Calculated properties

r2SCAN meta-GGA run on N dangling bond with three Ga back bonds close to the interface of Si3N4 on (1-100) GaN, located in GaN, interface 1 at a distance of 0.8 Å (remark: one site in one model; shallow levels aren't counted; the carrier is trapped on other atoms nearby) finished: stable charge with the Fermi level at the VBM of GaN = 0.00 e, stable charge with the Fermi level at the CBM of GaN = -1 e